First-principles data

Compound; Case; Theory; Remark; Bader charge of the reacting Cu atom at the transition state [e]; Bader charge of the reacting C atom at the transition state [e]; Bader charge of the reacting H atom at the transition state [e]
bare Cu(111); "reaction Hf(NMe2)4 → C8H23HfN4* + H* (by C-H scission; Hf(NMe2)4 = tetrakis(dimethylamido)hafnium) at a full inhibitor layer of 1,3-diisopropylimidazol-2-ylidene (bound by IiPr → IiPr*; 1.3 per nm²), less one molecule per cell,, 1.48 nm² cell"; r2SCAN+rVV10; an unconfirmed saddle; 0.09; 0.56; -0.22